{"formula": "α-cristobalite SiO2(101) with 4.9 single silanols per nm²", "case": "reaction O-SiH2(NEt2)* + O3 → O-SiH(NEt2)(OOOH)* (oxidant's insertion; following O-H* + SiH2(NEt2)2 → O-SiH2(NEt2)* + HNEt2; the grafted Si is bonded to one O of the surface), 1.63 nm² cell", "xc": "transition-state theory on r2SCAN+rVV10", "remark": "not checked against measurements; a lower path may exist; one determinant describes ozone poorly", "log10 of the rate constant of crossing the barrier in s⁻¹ (from the adsorbed state, 300 °C)": 10.1, "log10 of the rate constant of crossing the barrier in s⁻¹ (from the adsorbed state, 400 °C)": 10.6}